Task: estimate the GGA-PBEsol result for beta-lithium phosphate (uniaxially strained by +2.4% along [001]).
Answer: mean electron mass 0.61 electron masses

Task: estimate the r²SCAN result for Ba2PbSn3O9 (P4/mmm) (+1% uniaxial strain along [100]).
Answer: mean electron mass 0.23 electron masses

Q: What does GGA-PBEsol give for wurtzite aluminum antimonide (P6<sub>3</sub>mc) (ε<sub>biax</sub> = -3% in the (0001) plane)?
A: The mean electron mass is 0.28 electron masses.
In the lab, unstrained AlSb (zincblende, F-43m) shows an electron mass of 0.39 m_e.

Task: estimate the GGA-PBE result for LaBiFe<sub>2</sub>O<sub>6</sub> (R3) (-4.5% equibiaxial strain in (11-20), other strain components zero).
Answer: mean electron mass 1.17 electron masses

Task: estimate the GGA-PBE result for Cd<sub>2</sub>HfGeO<sub>6</sub> (R3).
Answer: mean electron mass 0.27 electron masses

Q: What does GGA-PBEsol give for O2 S1 Se1 Sr2 (Cc, No. 9) (+3% biaxial strain in the (001) plane, other dimensions held)?
A: The mean electron mass is 0.79 electron masses.

Q: What does GGA-PBE give for Sr2CaTi2O7 (I4mm) (-0.75% uniaxial strain along [001])?
A: The mean electron mass is 0.62 electron masses.

Q: What does AM05 give for lanthanum copper oxyselenide (P4/nmm) (ε<sub>biax</sub> = -1% in the (110) plane)?
A: The mean electron mass is 0.47 electron masses.

Q: What does SCAN give for ZrPtS<sub>4</sub> (C2/m) (uniaxially strained by -0.8% along [001])?
A: The mean electron mass is 0.41 electron masses.

Q: What does GGA-PBE give for Ge<sub>3</sub>Si<sub>5</sub> (P3m1) (ε<sub>biax</sub> = -1% in the (0001) plane) (remark: doubtful: the gap is so narrow that the bands may be inverted)?
A: The mean electron mass is 0.31 electron masses.

Q: What does GGA-PBEsol give for Cu<sub>6</sub>TaVSe<sub>8</sub> (P-4m2) (ε<sub>biax</sub> = -2% in the (001) plane)?
A: The mean electron mass is 1.23 electron masses.

Task: estimate the r²SCAN result for YGa<sub>2</sub>AlN<sub>4</sub> (I-4m2).
Answer: mean electron mass 0.28 electron masses

Q: What does GGA-PBEsol give for Li<sub>12</sub>Ga<sub>4</sub>SO<sub>11</sub> (Amm2)?
A: The mean electron mass is 0.49 electron masses.

Q: What does LDA give for InGaSSe (Pm) (+1.5% uniaxial strain along [100], other dimensions held)?
A: The mean electron mass is 0.08 electron masses.

Q: What does r²SCAN give for scandium aluminate (C2/c) (at a pressure of 4 GPa)?
A: The mean electron mass is 2.50 electron masses.

Task: estimate the BLYP result for In2GaAlN4 (Cm) (+2.25% uniaxial strain along [100]).
Answer: mean electron mass 0.11 electron masses